Calculated properties

Compound & Space group & System & Functional & Result \\
\hline
Hg6SeTe5 & Cmmm & in the Cd6SeTe5 lattice & DFT (r2SCAN) & mean nearest-neighbour distance 2.972 Å; mean Hg-site bond distance (CN = 6) 3.015 Å \\
BaGa2ZrO6 & P4/mmm & in the BaAl2ZrO6 lattice & DFT (PBEsol) & mean nearest-neighbour distance 2.005 Å; mean Ga-site bond distance (CN = 6) 1.881 Å \\